At the r²SCAN level, Sc₂Hf₁₄Ga₅C₁₀Br (space group P-6m2, No. 187) shows an energy of formation of -0.95 eV/atom. According to r²SCAN, NaCu₅As₂S₈ (space group Pm, No. 6) has an energy of formation of -0.37 eV/atom. At the r²SCAN+U level, BaCu₂O₄ (space group Cmmm, No. 65) shows an energy of formation of -1.43 eV/atom. According to GGA-PBEsol, Ta₃Re (space group Immm, No. 71) has an energy of formation of -0.25 eV/atom. At the r²SCANh level, perovskite YGaO₃ shows an energy of formation of -3.03 eV/atom. At the r²SCAN level, MgTi₂N (space group P-3m1, No. 164) shows an energy of formation of -1.01 eV/atom. At the r²SCAN level, BaMg₃Ga₂Ge₂O₁₀Cl₂ (space group P-1, No. 2) shows an energy of formation of -2.42 eV/atom. According to r²SCAN+rVV10, CaSnO₃ (space group Pnma, No. 62) has an energy of formation of -2.58 eV/atom.